{"compound": "the reaction Ru(EtCp)2* → Ru(EtCp)* + (EtCp)* on Ru(10-15)", "method": "rev-vdW-DF2", "Ru-C distance in the transition state (breaking bond) [Å]": 2.56, "magnitude of the transition state's imaginary frequency (rigid slab) [cm-1]": 35, "net Bader charge on the adsorbate in the transition state [e]": -0.54, "zero-point correction to the forward barrier [eV]": 0.00}